First-principles data

| Formula | Case | Method | Remark | co-adsorption energy of the two reactant molecules (negative if bound) [eV] | Reaction energy ΔEr (free reactants → free products) [eV] | ΔE_rxn (separated reactants → separated products, best site found) [eV] | Reaction energy from separated reactants to adsorbed products [eV] | Product desorption energy (total for both gas molecules) [eV] |
|---|---|---|---|---|---|---|---|---|
| a-SiO2 slab carrying 1.4 free OH per nm² of surface | etch step (*O)SiF3 + HF(g) + HF(g) → *OH + HF(g) + SiF4(g) (HF breaking the last Si-O back bond, with a second HF as the proton's relay; once the site has reacted with 2 HF), initial d(Si-F) = 1.56, 1.57, 1.58 Å and d(Si-O) = 1.59 Å at the reacting Si, 1.59 Å bond broken, cell area 1.45 nm² | rev-vdW-DF2//r²SCAN+rVV10 | not checked against measurements; one patch of a glass that a learned potential made; one site of one small amorphous model; the surface is metastable, as it has a lower form | -1.21 | -0.07 | -0.15 | -0.93 | 0.87 |